Simulation summary

We ran HSE06 on the (0001) surface of Ni3AuSb8 (R-3) (10.9 Å film) and found that its density of states within about 0.2 eV of the Fermi level is 0.477 states/eV per atom.
We ran HSE06 on a (11-20)-oriented InSrZn2 surface (R3m, rhombohedral) (film 6.6 angstroms in thickness) (remark: doubtful) and found that its density of states within about 0.2 eV of the Fermi level is 0.406 states/eV per atom.
When a (110)-oriented CuPt2Ti surface (P4/mmm, tetragonal) (film 4.6 angstroms in thickness) is calculated with optB88-vdW, the density of states within about 0.2 eV of the Fermi level is 0.414 states/eV per atom.
We ran vdW-DF3-opt2 on a (11-20) film of AsAuCa (slab thickness of about 11 Å, surface indexed in the ordered cell) and found that its density of states within about 0.2 eV of the Fermi level is 0.316 states/eV per atom.
We ran PBEsol on Heusler Co2GaTa and found that its density of states within about 0.2 eV of the Fermi level is 0.435 states/eV per atom, its mean Fermi velocity is 2.854 10⁵ m/s, its spin polarisation near the Fermi level is 9.86 % and its largest spin moment on one atom is 0.994 μB.
When a sheet of Ta2CSeTe (P3m1) (1 layer) is calculated with LDA, the density of states within about 0.2 eV of the Fermi level is 0.192 states/eV per atom.
When the (11-20) surface of Ru3Ni (P-6m2) (6.7 Å film) is calculated with HSE06, the density of states within about 0.2 eV of the Fermi level is 0.760 states/eV per atom.
When a (11-20) film of BiNiSn (slab thickness of about 8 Å, surface indexed in the ordered cell) is calculated with HSE06 (remark: doubtful), the density of states within about 0.2 eV of the Fermi level is 0.307 states/eV per atom.